Computed values

We ran WC on a (100) slab of Ga3V (I4/mmm) (5.5 Å thick film) (remark: doubtful: the cell may not be fully relaxed) and found that its workfunction is 4.49 eV.
When a (10-11) slab of Pd4W (R-3m) (4.8 Å thick film) is calculated with HSE12s, the workfunction is 4.74 eV.
When the (100) surface of RhAl8 (I4/mmm) (16.8 Å film) is calculated with SCAN+rVV10, the workfunction is 4.06 eV.
We ran LDA on a (100) slab of Ti2C (Pnma) (14.9 Å thick film) and found that its workfunction is 2.70 eV.
We ran PBEsol on a (110) slab of CuPd2V (P4/mmm) (7.7 Å thick film) and found that its workfunction is 4.75 eV.
When a (010) slab of LaSrO4 (Cm) (4.1 Å thick film) is calculated with HISS, the workfunction is 5.40 eV.
We ran HSE06 on the (10-10) surface of kotulskite (PdTe) (P63/mmc) (10.8 Å film) and found that its workfunction is 4.93 eV.
When a (010) slab of AgPd5Ca6 (Cmmm) (14.9 Å thick film) is calculated with HSE06, the workfunction is 2.85 eV.
We ran HSE06 on a slab cut parallel to the (100) plane of MoTa7 (~9 Å thick ({110} of the parent cubic lattice)) and found that its workfunction is 4.90 eV.
We ran LDA on a (001) slab of Ni7Zr2 (C2/m) (17.9 Å thick film) and found that its workfunction is 5.09 eV.
We ran PBEsol on a (100) slab of CuAg2 (P4/nmm) (9.9 Å thick film) and found that its workfunction is 4.27 eV.
When a (11-20) slab of IrBaGeO6 (P312) (10.2 Å thick film) is calculated with PBEsol (remark: not the ground state; doubtful: the cell isn't fully relaxed), the workfunction is 5.75 eV.
We ran r²SCAN on the (101) surface of U2N2Te (I4/mmm) (11.0 Å film) and found that its workfunction is 2.43 eV.
We ran LDA on a (100) film of YMnSiN (about 7 Å thick (on the ordered crystal's own axes), with Ni for the outermost Mn) and found that its workfunction is 3.65 eV.
When the (100) surface of CaRuSn (P4/nmm) (9.0 Å film) is calculated with HISS, the workfunction is 3.61 eV.
We ran PBEsol on a (110) slab of USeTe (Pnma) (5.5 Å thick film) and found that its workfunction is 4.79 eV.
When a (110) slab of AuPdLaCa (F-43m) (10.2 Å thick film) is calculated with r2SCAN+SOC, the workfunction is 2.70 eV.
When the (001) surface of Zr5Ni2 (C2/c) (9.3 Å film) is calculated with r²SCAN, the workfunction is 3.62 eV.
When a (110) slab of CsCl-type TcV (8.5 Å thick film) is calculated with HSE12s, the workfunction is 4.84 eV.
When a neutral S vacancy (site 3 of 4) in a sheet of Hf2ZrS4Se2 (27-atom cell) is calculated with r²SCAN, the workfunction is 4.88 eV.
We ran TASK on a 2D form of ReMoS2Se2 (Pm) (thickness 1 layer) and found that its workfunction is 4.25 eV.
We ran LDA on a (110) slab of SnNiRhHf (F-43m) (9.0 Å thick film) and found that its workfunction is 4.39 eV.
When a (110) slab of GaCoRuZr (F-43m) (10.8 Å thick film) is calculated with PBEsol, the workfunction is 4.25 eV.
When the (110) surface of Zr2PdAl (P4/mmm) (6.4 Å film) is calculated with r2SCAN+D3(BJ), the workfunction is 3.91 eV.
When a (0001) slab of Pt3Ca4 (R-3m) (7.9 Å thick film) is calculated with HSE06, the workfunction is 2.47 eV.
We ran v2-sregTM on a (100) film of AuIn8Bi2 (about 8 Å thick (on the ordered crystal's own axes), with Ag for the outermost In) and found that its workfunction is 4.07 eV.
When a slab cut parallel to the (100) plane of Au2CaSi2 (about 11 Å thick, with copper in place of the outermost gold) is calculated with r²SCAN, the workfunction is 4.14 eV.
When a (100) slab of Ga2PtHf2 (C2/m) (9.0 Å thick film) is calculated with PBEsol, the workfunction is 4.28 eV.
When a slab cut parallel to the (110) plane of InAu2Th (about 12 Å thick, with palladium in place of the outermost gold) is calculated with PBEsol, the workfunction is 3.39 eV.
When the (10-11) surface of Fe3Ga2 (R-3m) (10.1 Å film) is calculated with HSE12 (remark: doubtful), the workfunction is 4.32 eV.
When a (001) slab of ZnNi4O5 (Immm) (21.9 Å thick film) is calculated with PBEsol (remark: not the ground state; doubtful: the cells may be in different spin or electronic states, so their differences needn't come from the stated change), the workfunction is 4.60 eV.
We ran HSE06 on a (110) slab of ordered Ta0.2Nb0.8Mo (P4/mmm) (6.8 Å thick film) and found that its workfunction is 4.70 eV.